DFT-r2SCAN gives calcium zinc tungsten oxide (CaZn2WO6) (R3) a mean atomic volume of 11.9 Å³/atom.
DFT-r2SCAN gives intermetallic AgCu7 (P4/mmm) a lowest q = 0 optical phonon frequency ν_opt (minus sign if imaginary) of 64.87 cm⁻¹.
MACE-MPA-0 (machine-learned potential) predicts that cesium indium selenide (CsInSe2) (I-4m2) has a mean atomic volume of 34.7 Å³/atom.
PET-OMAD-S+D3(BJ) (machine-learned potential) predicts that ordered Si0.75Ge0.25SSe (P1) has a bulk modulus B0 of 21 GPa.